Simulation summary

At the optPBE-vdW level, Ti6Co4CuAg (I4/mmm) shows a near-Fermi-level density of states (DOS, window half-width ≈ 0.4 eV) of 1.188 states/eV per atom, a spin polarisation near the Fermi level of 16.65 %, a highest spin moment of any atom of 0.718 Bohr magnetons and a mixing enthalpy with respect to P4/mmm Ti3Co2Cu and P4/mmm Ti3Co2Ag of 16.26 meV per atom.

According to GGA-PBEsol, Cr4Ir3Rh (I4/mmm, No. 139) has a near-Fermi-level density of states (DOS, window half-width ≈ 0.4 eV) of 1.069 states/eV per atom, an arithmetic mean of the Voigt and Reuss shear moduli of 188.8 GPa, a modulus of elasticity (Hill average) of 474.7 GPa, a maximum zone-centre phonon frequency ω_max of the modelled cell of 243.0 cm-1, a Voigt-Reuss-Hill Poisson ratio ν_VRH of 0.257 and a longitudinal wave speed cL in a polycrystal of 6.297 km/s.

According to GGA-PBEsol, Mg2CdZn3Te6 (P3m1, No. 156) has a near-Fermi-level density of states (DOS, window half-width ≈ 0.4 eV) of 0.375 states/eV per atom.

According to r²SCAN, TiGe (Cmcm) has a near-Fermi-level density of states (DOS, window half-width ≈ 0.4 eV) of 0.518 states/eV per atom.

According to HSE03, Hf2ZrS2Te2Se2 (C2/m, No. 12) has a near-Fermi-level density of states (DOS, window half-width ≈ 0.4 eV) of 0.132 states/eV per atom.

According to r2SCAN+D3(BJ)-ATM, LuScBiTe (P1, No. 1) has a near-Fermi-level density of states (DOS, window half-width ≈ 0.4 eV) of 0.509 states/eV per atom and a mixing enthalpy with respect to R-3m Sc2BiTe and R-3m Lu2BiTe of -0.185 meV per atom.

According to vdW-DF2, HfZrNi4Cu6 (Immm, No. 71) has a near-Fermi-level density of states (DOS, window half-width ≈ 0.4 eV) of 0.657 states/eV per atom and a mixing enthalpy with respect to P6/mmm ZrNi2Cu3 and P6/mmm HfNi2Cu3 of 0.137 meV per atom.

At the TM level, Zr4CO3 (Pm-3m) shows a near-Fermi-level density of states (DOS, window half-width ≈ 0.4 eV) of 0.428 states/eV per atom.

According to r2SCAN+SOC, Sr4NiPtCu2P4 (Imm2, No. 44) (+2% biaxial strain in the (001) plane, other dimensions held) (remark: doubtful) has a near-Fermi-level density of states (DOS, window half-width ≈ 0.4 eV) of 0.315 states/eV per atom.

At the r2SCAN+SOC level, Lu2HfN3 (P-3m1) shows a near-Fermi-level density of states (DOS, window half-width ≈ 0.4 eV) of 0.166 states/eV per atom.

At the r²SCAN level, B2In2PAs3 (Cm, No. 8) shows a near-Fermi-level density of states (DOS, window half-width ≈ 0.4 eV) of 0.087 states/eV per atom and a maximum zone-centre phonon frequency ω_max of the modelled cell of 664.2 cm-1.

At the r2SCAN+SOC level, V3Zn6Al2Ga (C2/m) (-2.25% biaxial strain in the (001) plane) shows a near-Fermi-level density of states (DOS, window half-width ≈ 0.4 eV) of 0.315 states/eV per atom, a strain energy Es of 13.71 meV per atom and an average in-plane normal stress (+ tensile, − compressive) of -7.538 GPa.